Simulation summary

formula & system & method & remark & a_iso for ⁶⁹Ga [MHz] & ⁶⁹Ga principal hyperfine coupling (smallest in magnitude) [MHz] & intermediate-magnitude principal value of the ⁶⁹Ga hyperfine tensor [MHz] & largest-magnitude principal component of the gallium-69 hyperfine interaction [MHz] \\
\hline
amorphous Ga₂O₃ (a-Ga₂O₃) & Ga atom (neighbours O at 1.86, 1.90, 1.92, 1.97 and 1.99 Å; nearest metal Ga at 2.95 Å; 3.68 Å from the defect) at an O vacancy holding one H (charge 0; as H on metal; the missing O was bonded to 3 Ga; nearest metals Ga at 1.9 Å, Ga at 2.2 Å, Ga at 2.3 Å, Ga at 3.0 Å and Ga at 3.5 Å) & LAK on r²SCAN geometries & not checked against measurements; a learned potential made the glass; the isotropic part lacks core polarization; this form is never the stable one in HSE06 & 32.7 & 30.2 & 30.9 & 37.0 \\
amorphous oxide of In and Ga in the atomic ratio 1:5 & Ga atom (neighbours O at 1.82, 1.90, 1.95 and 1.99 Å; nearest metal Ga at 2.90 Å; 2.13 Å from the defect) at an O vacancy holding one H (charge 0; as H on metal; the missing O was bonded to 3 Ga; nearest metals Ga at 1.8 Å, Ga at 2.1 Å, Ga at 2.1 Å, In at 3.2 Å and Ga at 3.4 Å) & HSE06 on r²SCAN geometries & not checked against measurements; a learned potential made the glass; it may ionize in a larger cell; this method's Ga and In couplings were 30 to 70% too small in two measured radicals; the isotropic part lacks core polarization; this form is never the stable one in HSE06 & 482 & 461 & 465 & 521 \\
amorphous InGaZnO4 & Ga atom (neighbours O at 1.79, 1.87 and 1.96 Å; nearest metal Zn at 2.92 Å; 3.05 Å from the defect) with the most spin in its sphere at an O vacancy holding one H (charge 0; as H on metal; the missing O was bonded to 3 In and 1 Zn; nearest metals Zn at 1.8 Å, In at 2.2 Å, In at 2.4 Å, In at 2.6 Å and Zn at 3.0 Å) & HSE06 on r²SCAN geometries & not checked against measurements; a learned potential made the glass; it may ionize in a larger cell; this method's Ga and In couplings were 30 to 70% too small in two measured radicals; the isotropic part lacks core polarization; this form is never the stable one in HSE06 & 2681 & 2608 & 2609 & 2826 \\